Crystal	Symmetry	Theory	Remark	net spin moment [μ_B/atom]
tetragonal Co2Au3Al3	P4/mmm, No. 123	r2SCAN	the magnetic order is undecided	0.17